DFT results

At the HSE level, TiSn2O6 (space group P42/mnm) shows a relative mass loss Δm/m0 for the first O2 release step of 16.8 %.
According to r²SCAN, a (100) slab of monoclinic zinc diphosphide has an ionization potential of 4.6 eV.
At the r²SCAN level, U2Os3Al (space group R-3m) shows a K0 of 197 GPa.
At the a fit to the RPA's screening (on r2SCAN's bands) level, SrCaHf2O6 (space group Imm2) shows a screening parameter μ of 1.45 Å⁻¹.
At the r²SCAN level, BaSrO2 (space group R-3m) shows a ρ of 5.51 g/cc and a formation energy with respect to competing phases of 29 meV/atom.
At the r²SCAN level, PbC2O4 (lead(II) oxalate) (space group P-1) shows an optical dielectric constant calculated with r2SCAN of 3.56.
At the r²SCAN level, C40 tantalum disilicide (space group P6222) shows a ρ of 9.11 g/cc, a cohesive energy of 6.22 eV atom⁻¹ and a D(EF) of 0.313 per eV per atom. In experiments on TaSi2 (P6222), the density is 9140 kg/m³ (C40).
At the r2SCAN+rVV10 level, SrZnBi2 (space group I4/mmm) shows an E_form of -0.5 eV atom⁻¹.